- V_O–N complex near the interface of Al$_2$O$_3$ with As-terminated In$_{0.5}$Ga$_{0.5}$As(001), in amorphous Al$_2$O$_3$, 1.0 Å from interface 1, where the upper (001) face of In$_{0.5}$Ga$_{0.5}$As, terminated by As, meets Al$_2$O$_3$: TASK (remark: one site in one model; shallow levels aren't counted) stable charge across the gap of In0.5Ga0.5As -1 e